Cl_Sc substitution at the Σ5 (210)[001] STGB in Cu3Au-type Al3Sc (solute coverage of 0.89 nm⁻²) was studied in RPBE (remark: not checked against measurements), where its ΔE_seg, most stable site, referenced to the like site in bulk Al3Sc (negative for binding) equals -1.02 eV.